DFT results

According to r²SCAN with HSE06 band edges, HfSi on InGaAs2(001) (remark: this method failed a lab check: a barrier's change between two contacts on one III–V crystal; this method failed a lab check: a barrier's change between two nitrides or other such compounds on Si or Ge) has an electron barrier of -0.06 eV. At the r²SCAN+rVV10 with HSE06 band edges level, the 1L BiOBr/HfSiS interface (remark: this method failed a lab check: a barrier's change between two contacts, against spectra) shows an electron barrier of -0.144 eV. According to r²SCAN+rVV10 with HSE06 band edges, a P6_3/mmc Ti2AlN(0001) contact to P-4m2 InGaSb2(100) [zincblende (110)] (remark: this method failed a lab check: a barrier's change between two metals on one substrate) has an electron barrier of -0.19 eV and a hole barrier of 0.28 eV. At the r²SCAN+rVV10 with HSE06 band edges level, a Fm-3m Co2FeGa(110) contact to Pnma Bi2S3(100) (remark: this method failed a lab check: a barrier's change between two metals on one substrate) shows an electron barrier of -0.07 eV. According to r²SCAN+rVV10 with HSE06 band edges, monolayer Bi2Se3 on Ag(111) (remark: this method failed a lab check: a barrier's change between two contacts, against spectra) has an electron barrier of -1.011 eV and a hole barrier of 1.783 eV. According to r²SCAN+rVV10 with HSE06 band edges, Fddd TiSi2(010) on C2/m BiSe2(100) (remark: this method failed a lab check: a barrier's change between two metals on one substrate) has an electron barrier of 0.67 eV and a hole barrier of 0.03 eV. At the r²SCAN+rVV10 with HSE06 band edges level, Pm-3m ThRh3(110) on R-3 Ba2BiSbO6(11-20) (remark: this method failed a lab check: a barrier's change between two metals on one substrate) shows an electron barrier of 0.70 eV. At the r²SCAN+rVV10 with HSE06 band edges level, Au(111)/BiOCl(001) shows an electron barrier of 0.27 eV. At the r²SCAN+rVV10 with HSE06 band edges level, P6422 TaSi2(10-10) on Pm-3m CsPbF3(110) (remark: this method failed a lab check: a barrier's change between two metals on one substrate) shows an electron barrier of 0.70 eV. According to r²SCAN+rVV10 with HSE06 band edges, the 1L BiOI/Ir(110) interface (remark: this method failed a lab check: a barrier's change between two contacts, against spectra) has an electron barrier of -0.545 eV. At the r²SCAN with HSE06 band edges level, ScIn3 on CdZnTe2(110) (remark: this method failed its lab check) shows an electron barrier of 0.50 eV. At the r²SCAN+rVV10 with HSE06 band edges level, monolayer GaTe on IrTe2 (remark: this method failed a lab check: a barrier's change between two contacts, against spectra) shows an electron barrier of 1.024 eV and a hole barrier of 1.099 eV. At the r²SCAN+rVV10 with HSE06 band edges level, monolayer Bi2Se3 on CoSi2(110) (remark: the sheet didn't stay whole; this method failed a lab check: a barrier's change between two contacts, against spectra) shows an electron barrier of -0.598 eV and a hole barrier of 1.37 eV. According to r²SCAN+rVV10 with HSE06 band edges, a R-3m As(0001) contact to I-42d SiO2(101) (remark: this method failed a lab check: a barrier's change between two metals on one substrate) has an electron barrier of 2.26 eV and a hole barrier of 5.57 eV. At the r²SCAN with HSE06 band edges level, Ni on InGaAs2(001) (remark: this method failed a lab check: a barrier's change between two contacts on one III–V crystal; this method failed a lab check: a barrier's change between two nitrides or other such compounds on Si or Ge) shows an electron barrier of 0.09 eV. According to r²SCAN+rVV10 with HSE06 band edges, a R3m NiS(11-20) contact to F-43m SiC(110) (remark: this method failed a lab check: a barrier's change between two metals on one substrate) has an electron barrier of 0.51 eV and a hole barrier of 1.71 eV. According to r²SCAN+rVV10 with HSE06 band edges, monolayer BiOCl on Sb(0001) (remark: this method failed a lab check: a barrier's change between two contacts, against spectra) has an electron barrier of -0.119 eV. According to r²SCAN+rVV10 with HSE06 band edges, a Fddd TiSi2(010) contact to P2_1/c Bi2O3(10-1) (remark: this method failed a lab check: a barrier's change between two metals on one substrate) has an electron barrier of 0.84 eV. According to r²SCAN with HSE06 band edges, LaZn on β-Ga2O3(001) (remark: this method failed its lab check) has an electron barrier of -0.24 eV. At the r²SCAN+rVV10 with HSE06 band edges level, an Im-3m W(111) contact to Pnma SnS(100) (remark: this method failed a lab check: a barrier's change between two metals on one substrate) shows an electron barrier of 0.30 eV. According to r²SCAN+rVV10 with HSE06 band edges, Pa-3 CuS2(100) on C2/m BiSe2(100) (remark: this method failed a lab check: a barrier's change between two metals on one substrate) has an electron barrier of 0.48 eV and a hole barrier of 0.23 eV. According to r²SCAN+rVV10 with HSE06 band edges, a P4/mmm MnIr(112) contact to Cmc2_1 Bi2SiO5(110) (remark: this method failed a lab check: a barrier's change between two metals on one substrate) has an electron barrier of 1.23 eV. According to r²SCAN+rVV10 with HSE06 band edges, an I4_1md NbP(001) contact to Pnnm FeSe2(010) (remark: this method failed a lab check: a barrier's change between two metals on one substrate) has an electron barrier of 0.91 eV and a hole barrier of 0.64 eV. According to r²SCAN with HSE06 band edges, YPt3 on InGaAs2(001) (remark: this method failed its lab check) has an electron barrier of -0.05 eV.